Simulation summary

Compound & System & Functional & Remark & Height of its centre of mass above the sheet's mid-plane [Å] & Centre-of-mass distance from the centre of the defect measured parallel to the sheet [Å] & Tilt angle of the molecule with respect to the normal of the sheet [degrees] & net Bader charge on the molecule [e] & Closest H(molecule)···Mo(sheet) contact [Å] & Closest H(molecule)···Se(sheet) contact [Å] \\
\hline
one H2 molecule on free-standing monolayer 1H-MoSe2 with one Se vacancy in the upper face & in its physisorption well on the upper side & r2SCAN+rVV10 & the molecule can also react with the sheet & 3.84 & 0.02 & 4 & -0.01 & 3.88 & 3.60 \\